First-principles data

LAK predicts that the (010) surface of Cs2BeO2 (C2/m) (11.7 Å film) has an ionization potential of 3.0 eV.

HSE12s predicts that a two-dimensional structure of Sb1 Se2 (C2/m, monoclinic) (thickness 1 layer) has an ionization potential of 5.5 eV.

r2SCAN+D3(BJ) predicts that the (010) facet of K1 Na2 P1 (Pmmn, orthorhombic) (6.4 Å thick film) has an ionization potential of 2.7 eV.

HISS gives a sheet of InGaSTe (remark: doubtful) an ionization potential of 5.8 eV.

r²SCAN predicts that the (110) facet of Ba1 S4 Sr3 (P4/mmm, tetragonal) (6.1 Å thick film) has an ionization potential of 4.4 eV.

rVV10 gives a two-dimensional structure of Hf1 S2 Se2 Zr1 (C2/m, monoclinic) (3-layer-thick film) an ionization potential of 6.0 eV.

OFR2 gives a sheet of As (P-3m1) (4 layers) an ionization potential of 4.5 eV.

PBEsol+U+D3(BJ) gives the (100) surface of Na2UO4 (Pbam) (8.5 Å film) an ionization potential of 5.9 eV.

r2SCAN+D4 gives a sheet of In3GaSe3S (Pm) (2 layers) (remark: doubtful) an ionization potential of 5.8 eV.

SG4 predicts that a film, in (112̄0) orientation, of Cs2 I3 K1 (~10 Å slab cut parallel to {110} of the cubic parent structure, with Tl occupying the outermost Cs sites) has an ionization potential of 5.4 eV.

HSE predicts that the (001) facet of C1 O3 Tl2 (C2/m, monoclinic) (6.4 Å thick film) has an ionization potential of 6.2 eV.

HISS predicts that the (110) surface of Rb3BAs2 (C2/c) (6.5 Å film) has an ionization potential of 3.1 eV.

LDA gives the (001) facet of Ge1 Mg1 N2 (P2₁/c, monoclinic) (8.3 Å thick film) an ionization potential of 5.0 eV.

HSEsol predicts that the (100) facet of Ir1 Si1 Te1 (P2₁/c, monoclinic) (5.8 Å thick film) has an ionization potential of 5.7 eV.

GGA-PBEsol predicts that the (11-20) surface of Cd2Hg2STe3 (R3m) (11.2 Å film) has an ionization potential of 5.2 eV.

HSE predicts that the (101) facet of Br4 Cu2 Zn1 (I4̄2m, tetragonal) (5.0 Å thick film) has an ionization potential of 6.6 eV.